DFT (r2SCAN) run on Ca-Mg-Au compound CaMg2Au2 (space group P4/mmm), Mg_Au^{×}, 30-site supercell finished: mean outward relaxation of the nearest neighbours around the defect = 0.079 Å, largest host-atom relaxation distance = 0.134 Å
N12 run on Lu-Y-Fe-Co compound LuY2Fe6Co3 (space group R-3m) (remark: doubtful: it includes the strain energy of another functional's geometry) finished: mixing energy relative to LuY2Fe9 and LuY2Co9 in the R-3m structure = -1.557 meV atom⁻¹
DFT (PBEsol) run on Ag2Na4PSb (space group Amm2), S_Sb, substituted fraction x = 1/4 finished: substitutional energy = -0.55 eV
HSEsol run on Rh-Ag-Ga compound Rh2AgGa2 (space group P4/mbm), (100) face, 3.5-Å-thick slab finished: D(E) averaged from about 0.2 eV below to about 0.2 eV above E_F = 0.304 states/eV per atom
r²SCAN+D3(BJ) run on magnesium gold fluoride MgAu2F8 (space group C2/m), S_F (site 1 of 3), substituted fraction x = 1/24 finished: total spin moment m_s of the cell = 1 μB, largest on-site spin moment = 0.608 μB
EAM (force field) run on Co-Pt-Ni compound Co2PtNi2 (space group R-3m) finished: volume per atom = 11.8 A^3/atom
hybrid DFT (HSE06) run on palladium platinum germanide PdPtGe (space group P63mc), Pt_i^{×}, pure-element reservoirs, 36-atom supercell (remark: doubtful: it includes the strain energy of another functional's geometry) finished: E_form = 1.79 eV
vdW-DF3-opt1 run on CuZnCdInS4 (space group I-4) finished: enthalpy of formation = -0.69 eV per atom
TM run on Fe12Si3Ge (space group Pm-3m) finished: D(E) averaged from about 0.4 eV below to about 0.4 eV above E_F = 0.857 states/eV per atom, spin polarization ratio near the Fermi energy = 10.20 %, largest on-site spin moment = 2.512 μB
TASK run on copper indium sulfide (11-20) (space group R3m), 9.7-Å-thick slab finished: electron affinity (EA) = 3.83 eV; vs lab value: CuInS2 (chalcopyrite, I-42d): electron affinity 4.04 eV
DFT (PBEsol) run on Nb-Pd compound NbPd7 (space group Fmmm) finished: volume per atom = 14.8 A^3/atom
DFT (r2SCAN) run on tungsten telluride W3Te4, (10-11) thin film, around 14 angstroms thick, outermost tellurium swapped out for sulfur finished: calculated bandgap = 0.00 eV
MACE-MPA-0 (machine-learned potential) run on Hf-Zr-Ir-W compound HfZrIr3W (space group R3m) (remark: doubtful: the cell and its end members may not have kept one structure) finished: mixing energy relative to HfZrW4 and HfZrIr4 in the F-43m structure = -108.1 meV atom⁻¹
DFT (r2SCAN) run on sodium ruthenium fluoride Na2RuF6 (space group P-31m) finished: spin polarization ratio near the Fermi energy = -100 %, largest on-site spin moment = 1.330 μB
r²SCAN+D3(BJ) run on PtTiZrHfS8 (space group P2/m) finished: absorption edge at α = 10 μm⁻¹ = 1.312 eV, spectral reflectance at 589 nm = 37.30 %, refractive index at 589 nm = 3.994, extinction coefficient at 589 nm = 0.735, refractive index at 193 nm = 2.016, extinction coefficient at 193 nm = 1.593
DFT (PBEsol) run on Au-In compound Au8In (space group C2/m), (100) face, 12.9-Å-thick slab finished: mean nearest-neighbour (NN) spacing = 2.817 Å, extent of the slab's atomic coordinates along the surface normal = 11.26 Å, smallest interatomic separation = 2.776 Å
r²SCAN+rVV10 run on Hf-Ta-Ir compound Hf2TaIr (space group P4/mmm), (110) face, 6.9-Å-thick slab finished: calculated bandgap = 0.00 eV
PBEsol+DMFT run on RhSrPF (space group P4/nmm), S_P, substituted fraction x = 1/8 finished: largest long-lived d-shell local moment in the paramagnetic state = 0.080 μB, maximum equal-time d-shell moment = 1.160 μB
hybrid DFT (HSE06) run on La-Cu-Zn-Al compound La2Cu3ZnAl4 (space group P-4m2), Al_La^{×}, 30-site supercell finished: D(E) averaged from about 0.4 eV below to about 0.4 eV above E_F = 0.382 states/eV per atom
hybrid DFT (HSE06) run on Sr-Pd-Zn-Al compound Sr2PdZnAl6 (space group R-3) finished: D(E) averaged from about 0.4 eV below to about 0.4 eV above E_F = 0.228 states/eV per atom
SevenNet-l3i5 (machine-learned potential) run on La2Fe2CoPtB4 (space group C222) finished: polycrystalline transverse sound velocity = 2.518 km/s, Θ_D (elastic) = 342.5 K
DFT (r2SCAN) run on U-Co-Al compound UCoAl (space group P-62m), (10-10) face, 22.3-Å-thick slab (remark: doubtful) finished: D(E) averaged from about 0.2 eV below to about 0.2 eV above E_F = 0.837 states/eV per atom, spin polarization ratio near the Fermi energy = 23.75 %, largest on-site spin moment = 1.988 μB
DFT (PBEsol) run on MgHfZrPd (space group P4mm) finished: C13 = 77.92 GPa, C33 = 98.95 GPa, C44 = 66.73 GPa, VRH Poisson's ratio = 0.292, polycrystalline P-wave velocity = 4.248 km/s, polycrystalline transverse sound velocity = 2.304 km/s
PBEsol+SOC run on uranium borocarbide (space group Cmcm) finished: D(E) averaged from about 0.4 eV below to about 0.4 eV above E_F = 1.383 states/eV per atom
hybrid DFT (HSE06) run on barium osmium fluoride BaOsF6 (space group R-3m), (11-20) face, 7.5-Å-thick slab finished: mean nearest-neighbour (NN) spacing = 2.044 Å, extent of the slab's atomic coordinates along the surface normal = 6.533 Å, smallest interatomic separation = 1.910 Å
AM05 run on rutile vanadium dioxide, W_V, 25% W doping finished: D(E) averaged from about 0.4 eV below to about 0.4 eV above E_F = 0.493 states/eV per atom, spin polarization ratio near the Fermi energy = 73.67 %, total spin moment m_s of the cell = 4.872 μB, largest on-site spin moment = 1.537 μB
optB88-vdW run on HfZrV4 (space group F-43m), neutral Hf vacancy, 24-atom cell finished: D(E) averaged from about 0.4 eV below to about 0.4 eV above E_F = 1.428 states/eV per atom
r²SCAN+rVV10 run on Mo-Rh-Co compound Mo2Rh3Co3 (space group P-6m2), V_Mo^{×} (site 2 of 2), pure-element reservoirs, 24-atom supercell finished: E_form = 2.29 eV
WC run on Zr-Au-Al compound Zr2AuAl2 (space group P4/mbm), (100) face, 13.1-Å-thick slab finished: D(E) averaged from about 0.2 eV below to about 0.2 eV above E_F = 0.595 states/eV per atom
hybrid DFT (HSE06) run on Zr3Ge2SiN8 (space group Imm2), In_Zr (6-fold site), substituted fraction x = 1/6 (remark: doubtful) finished: calculated largest spacing between adjacent energy levels near the Fermi level = 1.404 eV, total spin moment m_s of the cell = 0.500 μB, largest on-site spin moment = 0.121 μB
mTASK run on zinc-blende aluminum antimonide, Hf_Al, substituted fraction x = 1/27 finished: total spin moment m_s of the cell = 0.975 μB, largest on-site spin moment = 0.722 μB
DFT (r2SCAN) run on La4RuCu3 (space group Pmm2), Zn substituting for Cu (next to 7 La and 2 Ru), 1 in 12 finished: lattice parameter a = 4.063 Å, unit-cell edge length b = 4.668 Å, length of lattice vector c = 10.48 Å, average of the 9 shortest interatomic distances from the doping site = 3.055 Å, per-atom volume change ΔV/V_0 = 0.590 %